Computed values

Task: estimate the r2SCAN meta-GGA result for BaGaNpO6 (space group P312).
Answer: E_hull 158 meV per atom, cohesive energy E_c 5.53 eV per atom, theoretical density 6.28 g cm⁻³ and SOC-corrected formation energy -2.661 eV per atom

Task: estimate the r2SCAN+rVV10 result for C3H20Cl2N2O5Pt (space group P-1).
Answer: m_e* at 3° from a 1.7 m₀ and m_e* at 7° from the (010) plane normal 8.3 m₀

Task: estimate the HSE06 hybrid DFT result for K₄Na₂BiAs (space group #187).
Answer: calculated min. direct gap 0.45 eV and calculated band gap in the presence of spin-orbit coupling 0.00 eV

Task: estimate the r2SCAN meta-GGA result for Ti₅NbIn₄ (space group #123).
Answer: μ_Nb 0.11 μ_B

Q: What does r2SCAN meta-GGA give for Sr₂AuGa₄Al₃ (space group #115)?
A: The electric field gradient V_zz at Sr is 1.31 ×10²¹ V/m², the EFG asymmetry parameter η at the Sr site is 0.74, the Sr NQCC (absolute value) is 9.68 MHz and the position of the highest-frequency peak in the strontium NQR spectrum is 1.54 MHz.

Q: What does HSE06 hybrid DFT give for TlMnNpS₄ (space group #11)?
A: The calculated E_g is 0.3 eV.

Task: estimate the r2SCAN meta-GGA result for PuRuSi (space group Pnma).
Answer: average Bader volume of Pu 19.3 Å3, average Bader volume of Ru 18.9 Å3 and average Bader volume of Si 15.1 Å3

Task: estimate the r2SCAN+rVV10 result for Rb₃La₃NpSe₈ (space group #166).
Answer: Np 5f orbital occupancy per atom 3.9, centre of gravity of the occupied Np 5f states with respect to the top of the valence band -0.53 eV, Se 4p orbital occupancy per atom 4.8 and centre of gravity of the occupied Se 4p states with respect to the top of the valence band -1.35 eV

Task: estimate the r2SCAN meta-GGA result for Au3Si (space group Pmmn).
Answer: formation energy per atom 0.0 eV per atom

Task: estimate the HSE06 hybrid DFT result for CsRbAgCl₃ (space group #11).
Answer: calculated E_g 4.3 eV

Task: estimate the r2SCAN meta-GGA result for Sr₄Cu₃Au (space group #25).
Answer: elastic modulus c44 21.7 GPa, elastic modulus c55 21.0 GPa and elastic modulus c66 17.5 GPa

Task: estimate the r2SCAN meta-GGA result for BiPd₂O₄ (space group #88).
Answer: N(E_F) with SOC 0.49 per eV per atom

Task: estimate the r2SCAN+rVV10 result for UP₂S₆ (space group #84).
Answer: electron density-of-states effective mass 4.4 m₀, effective conduction band density of states (300 K) 2.3e+20 per cm³, gap to the next-higher conduction band in the same spin channel 0.00 eV, energy distance to the bottom of the conduction band of opposite spin 0.92 eV, m_h* 4.7 m₀ and effective hole mass for density of states calculations 2.8 m₀

Task: estimate the r2SCAN meta-GGA result for C₁₀H₁₂F₆O₆ (space group #14).
Answer: band gap E_g neglecting spin-orbit coupling (r2SCAN) 5.86 eV

Q: What does r2SCAN meta-GGA give for Sr₃Pt₄Si₄ (space group #71)?
A: The shear elastic modulus is 41.3 GPa, the Young's modulus (Y) is 109 GPa, the ν is 0.32, the theoretical density is 8.42 g cm⁻³, the K is 98.6 GPa and the A^U is 0.34.

Q: What does r2SCAN+rVV10 give for AsP (space group #164)?
A: The colour parameter L* is 65, the colour parameter a* is 1, the color parameter b* is -2 and the C* is 3.

Q: What does r2SCAN meta-GGA give for NaIn₂GaF₆ (space group #225)?
A: The atomic volume is 15 Å³/atom.

Q: What does r2SCAN+U give for BaFe(BO3)2 (space group P-1)?
A: The electric field gradient V_zz at B is 2.67 ×10²¹ V/m², the EFG asymmetry parameter η at the B site is 0.23, the B NQCC (absolute value) is 2.63 MHz and the position of the highest-frequency peak in the boron NQR spectrum is 1.32 MHz.

Q: What does r2SCAN+U give for SrMnF4 (space group Cmcm)?
A: The Neel temperature is 35 K, the mean-field ordering temperature is 89 K, the asymptotic Curie temperature is -92 K, the spin-wave bandwidth is 9.2 meV and the maximum magnon velocity v_max is 3.6 km/s.

Task: estimate the r2SCAN+U+rVV10 result for TiBr3 (space group P-1).
Answer: electric field gradient V_zz at Ti 6.68 ×10²¹ V/m², EFG asymmetry parameter η at the Ti site 0.05, Ti NQCC (absolute value) 39.9 MHz and position of the highest-frequency peak in the titanium NQR spectrum 8.55 MHz

Q: What does r2SCAN+rVV10 give for RbLaTiS₄ (space group #11)?
A: The formation energy per atom is -1.9 eV per atom.

Q: What does r2SCAN+U give for Rb2VO(P2O7) (space group P212121)?
A: The magnetic moment is 0.1 μ_B/atom.

Task: estimate the r2SCAN meta-GGA result for Zr₄Zn₂In₅ (space group #10).
Answer: unscreened free-electron (Drude) plasma energy 2.20 eV, smallest principal Drude plasma energy ħω_p 1.62 eV, lowest-energy plasmon 14.13 eV, solar-weighted absorptance of an optically thick sample 46 %, light transmittance τ_v of a 10 nm layer 21 % and width of the hyperbolic frequency range 0.00 eV

Task: estimate the r2SCAN meta-GGA result for LaGa₂Al (space group #12).
Answer: imaginary dielectric function ε_2 (interband only) at 3 eV 20 and imaginary dielectric function ε_2 (interband only) at 5 eV 8.9

Task: estimate the r2SCAN+rVV10 result for C₁₆H₁₂MnN₂O₄ (space group #2).
Answer: N 2p orbital occupancy per atom 3.3, centre of gravity of the occupied N 2p states with respect to the top of the valence band -5.16 eV, H 1s orbital occupancy per atom 0.6, centre of gravity of the occupied H 1s states with respect to the top of the valence band -7.00 eV, Mn 3d orbital occupancy per atom 5.2 and centre of gravity of the occupied Mn 3d states with respect to the top of the valence band -1.70 eV

Task: estimate the HSE06 hybrid DFT result for double perovskite Sr₂GdIrO₆.
Answer: calculated E_g 0.8 eV

Task: estimate the r2SCAN+rVV10 result for Ba6Pt2As (space group C2/m).
Answer: elastic modulus c46 3.5 GPa

Q: What does r2SCAN meta-GGA give for SrHf(PO₄)₂ (space group #147)?
A: The shear elastic modulus is 33.0 GPa, the Young's modulus (Y) is 76.4 GPa, the ν is 0.16, the theoretical density is 4.60 g cm⁻³, the K is 31.3 GPa and the A^U is 3.2.

Task: estimate the r2SCAN meta-GGA result for TlSm₂F₇ (space group #65).
Answer: electron m* (∥ a) 0.84 m₀, conduction-band effective mass along c 0.97 m₀ and electron effective mass along b 2.8 m₀

Q: What does r2SCAN meta-GGA give for MgNiP (space group #129)?
A: The Ni NQCC (absolute value) is 7.48 MHz, the position of the highest-frequency peak in the nickel NQR spectrum is 3.74 MHz, the electric field gradient V_zz at P is -2.67 ×10²¹ V/m² and the EFG asymmetry parameter η at the P site is 0.00.

Task: estimate the r2SCAN meta-GGA result for Nb₂IrZn (space group #47).
Answer: shear elastic modulus 86.9 GPa, Young's modulus (Y) 229 GPa, ν 0.32, theoretical density 11.7 g cm⁻³, K 208 GPa and A^U 2.0

Q: What does r2SCAN meta-GGA give for Ba₂Rh₂Cu (space group #71)?
A: The imaginary dielectric function ε_2 (interband only) at 0.5 eV is 28, the imaginary dielectric function ε_2 (interband only) at 0.75 eV is 23, the imaginary dielectric function ε_2 (interband only) at 1 eV is 19, the imaginary dielectric function ε_2 (interband only) at 1.25 eV is 23, the imaginary dielectric function ε_2 (interband only) at 1.5 eV is 19 and the imaginary dielectric function ε_2 (interband only) at 2 eV is 17.